Calculated properties

Compound & Symmetry & Method & Remark & Formation energy per atom [eV/atom] \\
\hline
Sc2TiGa & P4/mmm & optB86b-vdW & - & -0.3 \\
SrAg2Se2 & P-3m1 & r²SCAN & - & -1.0 \\
ordered Cd$_{0.75}$Zn$_{0.25}$S$_{0.5}$Se$_{0.5}$ & #156 & PET-OMat-S (machine-learned potential) & - & -0.6 \\
LaNi$_2$PN & #63 & SOGGA11 & - & -0.9 \\
SrAu$_2$GaSn & #44 & LDA & doubtful: it includes the strain energy of another functional's geometry & -0.6 \\
Mg$_4$LaY & #216 & r²SCAN & - & -0.1 \\
BiTe$_2$ & #12 & BEEF-vdW & - & -0.1 \\
AlPS$_3$Se & #1 & MS-PBEl & - & -0.5 \\
KRbGeAs$_2$ & #46 & PBEsol & - & -0.4 \\
ordered MgS$_{0.25}$Te$_{0.75}$ & #8 & PET-OMat-S (machine-learned potential) & - & -1.0 \\
ordered In$_{0.8}$Al$_{0.2}$P$_{0.8}$Sb$_{0.2}$ & #160 & r²SCAN & - & -0.4 \\
CaMg$_2$Ga$_2$ & #139 & r²SCAN & - & -0.4 \\
CdTiTeO$_6$ & #149 & HSE06 & - & -1.8 \\
V$_2$S$_3$ & #167 & HSE06 & - & -1.0 \\
stannite ZnCu$_2$GeS$_4$ & I-42m & LDA & - & -0.6 \\
Ru$_2$AuAl$_3$ & #123 & PET-OMat-S (machine-learned potential) & - & -0.6 \\